Computed values

r2SCAN predicts that Hf4SbN3 (P63/mmc) has a mass per unit volume of 13.00 g/cc, a decomposition energy (negative if stable) of 154 meV/atom, an E_coh of 6.79 eV per atom and a total density of states (TDOS) at EF of 0.34 per eV per atom.

r2SCAN gives Rb2AuI4 (P4/mmm) a mass per unit volume of 4.44 g/cc, a decomposition energy (negative if stable) of 43 meV/atom and an E_coh of 2.43 eV per atom.